Simulation summary

Compound, Symmetry, Case, Theory, Remark, Magnetization M [μB per atom]
monoclinic FeC₂N₂S₂, C2/m, -, LDA, not the ground state, 0.57
Mn4Fe3Ni, P4/mmm, -, r2SCAN, "doubtful: the cells may be in different spin or electronic states, so their differences needn't come from the stated change", 2.14
tetragonal CaCrMnP₂, I4̄m2, +1.5% (100) biaxial strain, r2SCAN, -, 0.89
monoclinic Cu₂CoCrO₄, C2/m, +2.4% (001) biaxial strain, r2SCAN, "doubtful: the run may have ended in a false, metastable or unconverged electronic or spin state", 0.25
LiMn2GaO4, I-42m, -, BLYP, not the ground state, 1.25
orthorhombic BaMo₂O₄, Imma, -, WC, -, 0.00
V2Mn3Al, Cmmm, +0.8% uniaxial strain along [100], r²SCAN+rVV10, doubtful, 0.68
monoclinic K₃MgCoBiO₆, C2, -, LDA, -, 0.25
rhombohedral ScFeO₃, R3̄c, -, vdW-DF-cx, -, 0.20
tetragonal TmBi₂O₄I, P4/mmm, -, HSE06, -, 0.25
cubic ZrFe₄Au, F4̄3m, -1.5% (001) biaxial strain, PBEsol, -, 1.23
rhombohedral La₆IrO₁₂, R3̄, -, vdW-DF-cx, -, 0.16
trigonal Li₃GdAs₂, P3̄m1, -, HSE06, -, 1.17
Co2Si, Fm-3m, -, TM, -, 0.11
cubic CrS₂ (chromium disulfide), Pa3̄, -, HSE06, -, 0.67
defect chalcopyrite manganese gallium sulfide, -, "ε_biax = +3% in the (001) plane, all other strains zero", DD-r²SCANH, -, 0.71
hexagonal Ce₂AuZnSi₂, P6̄m2, -, PBEsol, -, 0.20
orthorhombic VBiTe, Pmn2₁, -, HSE06, not the ground state, 0.95
MgFeGa, I4mm, -, HSE06, not the ground state, 0.84
L12 Fe3Ga, Pm-3m, +3% shear strain between [001] and [110], PBEsol, -, 1.71
hexagonal CrSn₂, P6₂22, -, r2SCAN, not the ground state, 1.28
trigonal NaFeO₆Br, P312, lattice fixed to that of NaFeO₆I, PBEsol+SOC, -, 0.22
WHfVO6, P312, -, PBEsol, not the ground state, 0.32
tetragonal Sc₂MnFeAu₈, I4/mmm, -, PBEsol, -, 0.59
rhombohedral AlNiF₆, R3̄, lattice fixed to that of CrNiF₆, LAK, -, 0.38
cubic CoNiZnSi, F4̄3m, -, HSE06, doubtful, 0.39
tetragonal Pd₁₀CoNi, I4/mmm, -, r2SCAN, -, 0.56
orthorhombic Fe₅Ga, Cmmm, "ε_biax = +1.6% in the (001) plane, all other strains zero", HSE06, -, 2.39
K2HfRuO6, Fm-3m, -, HSE06, -, 0.20
tetragonal SrMnGe, P4/nmm, [001] axis strained uniaxially by +1%, OFR2, -, 0.77
orthorhombic Ti₃Ag₅, Amm2, -, HSE06, -, 0.52
CoNiAg4, P4/mmm, on the lattice of CoNiCu4, LDA, -, 0.21